Simulation summary

GGA-PBEsol predicts that a neutral missing antimony atom (next to 4 In) in In5GaAs3Sb3 [Cm] (36-atom cell, from the pure elements) (remark: doubtful) has a formation energy E_f of 1.8 eV. SOGGA predicts that silicon at the antimony position in Ti2Ni9Sb [P4/mmm] (1 in 4) has a substitution energy of -1.3 eV. HSE predicts that SrZn2Sb2O8 [P-3] (remark: doubtful) has a harmonic mean of the directional hole effective masses of 5.426 m0. HSE predicts that ordered LaZnSi0.75Ge0.25 [C2] has an E_f of -0.7 eV atom⁻¹. rVV10 predicts that VSn2Se6 [R-3] (remark: not the ground state; doubtful) has a min. optical phonon freq. at Γ (imag. as negative) of -78.09 cm-1. AM05 predicts that ordered MgSe0.75S0.25 [Pm-3m] (remark: doubtful: it includes the strain energy of another functional's geometry) has a mixing enthalpy with respect to Fm-3m MgSe and Fm-3m MgS of 15.29 meV/atom. r²SCAN gives SrMgAu2Ga2 [P-3m1] a near-Fermi-level density of states (DOS, window half-width ≈ 0.2 eV) of 0.322 states/eV per atom. r²SCAN gives a neutral missing carbon atom in NbAlC [P4/nmm] (48-atom cell) a mean outward displacement of first-shell atoms from the defect site of 0.126 angstrom and a largest displacement of a host atom of 0.449 angstrom. GGA-PBEsol predicts that Hf6VSb2 [P-62m] has an average volume per atom of 21 Å³/atom. HSE03 gives the (110) surface of Sc4ZrRh5 [P4/mmm] (9.0 Å film) a work function Φ of 4.0 eV. DFT-LDA predicts that the (001) surface of Ir2RhAl8 [Immm] (11.4 Å film) (remark: doubtful: it includes the strain energy of another functional's geometry) has a γ_surf of 2.0 J/m^2. r2SCAN-L gives a neutral aluminum antisite on the arsenic site in Ti6AlAs2 [P31m] (27-atom cell, from the pure elements) (remark: doubtful: it includes the strain energy of another functional's geometry) a formation energy E_f of 2.2 eV. MACE-MPA-0 (machine-learned potential) gives a (10-10)-oriented surface of Rh2Ni [P-3m1] (6.8 Å film) a γ_surf of 2.2 J/m^2. MS-PBEl gives a neutral missing oxygen atom (site 1 of 2) in HCrO2 [Cc] (32-atom cell) a total magnetic moment per cell of 0.000 μ_B and a highest spin moment of any atom of 2.828 μ_B. r²SCAN predicts that BaLaNiBiO6 [Cm] has an a-axis lattice constant of 9.898 angstrom, a lattice constant b of 5.752 angstrom and a lattice parameter c of 5.827 angstrom. r²SCAN gives MgCdPbHgSe4 [I-4] (remark: doubtful: the cell and its end members may not have kept one structure) a mixing enthalpy with respect to I-42m MgCd2HgSe4 and I-42m MgPb2HgSe4 of 4.372 meV/atom. HSE predicts that palladium at the zirconium position in ZrS [P4/nmm] (1 in 16) (remark: doubtful: the cells may differ in a second way, such as a distortion that only some of them made, so their differences needn't come from the stated change) has a near-Fermi-level density of states (DOS, window half-width ≈ 0.4 eV) of 0.385 states/eV per atom. MVS gives a (001)-oriented surface of TiVO4 [C2/m] (12.3 Å film) a highest spin moment of any atom of 0.969 μ_B. r²SCAN predicts that a (001)-oriented surface of Cd2CuP2O8 [P-1] (13.0 Å film) has a valence band maximum below the vacuum level of 6.7 eV. HSE predicts that a (100) film of Mg2LaZn2 (about 9 Å thick (on the ordered crystal's own axes), with Y for the outermost La) has a work function Φ of 3.5 eV. PET-OMat-S (machine-learned potential) gives a neutral Co vacancy (next to 6 Co, 4 Cu and 2 Ni) in Co4NiCu3 [R-3m] (32-atom cell, from the pure elements) a formation energy E_f of 1.5 eV. HSE predicts that TaRh2 [C2/m] has a near-Fermi-level density of states (DOS, window half-width ≈ 0.4 eV) of 0.644 states/eV per atom. r2SCAN+rVV10 gives a neutral lithium interstitial defect in TeSO4 [Cc] (24-atom cell, from the pure elements) (remark: doubtful: it includes the strain energy of another functional's geometry) a formation energy E_f of -1.3 eV. r²SCAN gives a neutral oxygen interstitial defect in Ga3PSb2 [R3] (24-atom cell, from the pure elements) a formation energy E_f of -2.1 eV. r2SCAN+rVV10 gives a (110)-oriented surface of Mn4Co3Ni [P4/mmm] (4.0 Å film) a work function Φ of 3.9 eV. GGA-PBEsol gives Ag2Te2S [C2/m] a near-Fermi-level density of states (DOS, window half-width ≈ 0.4 eV) of 0.391 states/eV per atom. MS-B86bl gives a neutral Ba vacancy in Ba2CdSe2F2 [P-4m2] (28-atom cell) (remark: doubtful: the moment doesn't fit the electron count, so bands are partly filled on this k-mesh) a total magnetic moment per cell of 0.666 μ_B and a highest spin moment of any atom of 0.077 μ_B. r2SCAN+SOC gives the (001) surface of ZrIr2Si [Cmcm] (6.9 Å film) a near-Fermi-level density of states (DOS, window half-width ≈ 0.2 eV) of 0.651 states/eV per atom. DFT-LDA gives cadmium at the silver position in Ag2HgO4 [I41/a] (1 in 8) a total magnetic moment per cell of 0.995 μ_B and a highest spin moment of any atom of 0.201 μ_B. HSE predicts that silver at the strontium position in SrV2O6 [C2/m] (1 in 6) (remark: doubtful: it includes the strain energy of another functional's geometry) has a substitution energy of 7.5 eV. PET-OMat-S (machine-learned potential) predicts that RuWNiCuAl4 [Fmm2] has a bulk modulus of 155 GPa. HSE gives a (101)-oriented surface of HfTa5Mo4 [P4/mmm] (12.6 Å film) a near-Fermi-level density of states (DOS, window half-width ≈ 0.2 eV) of 0.727 states/eV per atom.